Calculated properties

SevenNet-0 (machine-learned potential) predicts that the (11-20) surface of PtAgCu3 [R3m] (4.1 Å film) has a surface energy γ of 1.42 J/m².
PBE predicts that a (11$\bar{2}$0) slab of w-boron nitride [P6$_{3}$mc] (t$_{film}$ = 7.7 Å) has a surface energy γ of 2.16 J/m².
PBE+D3 gives a (100) slab of orthorhombic magnesium germanium nitride [Pna2$_{1}$] (t$_{film}$ = 5.5 Å) (remark: doubtful: it includes the strain energy of another functional's geometry) a surface energy γ of 1.87 J/m².
PET-MAD-S 1.6 (machine-learned potential) gives a (11$\bar{2}$0) slab of ordered InP$_{0.4}$As$_{0.6}$ [R3m] (t$_{film}$ = 8.6 Å) a surface energy γ of 0.61 J/m².